Q: What does ωB97M-V//ωB97X-D3(BJ) give for gaseous CoCp(CO)(OH2) (name: aqua(carbonyl)(cyclopentadienyl)cobalt) (remark: spin-contaminated)?
A: The Co(3d) character of the attached electron's orbital after anion fragmentation is 68 %, the Co(4s) character of the attached electron's orbital after anion fragmentation is 20 %, the C(2p) character of the attached electron's orbital after anion fragmentation is 4 % and the root-mean-square radius of the orbital occupied by the excess electron in the dissociated anion is 1.3 angstrom.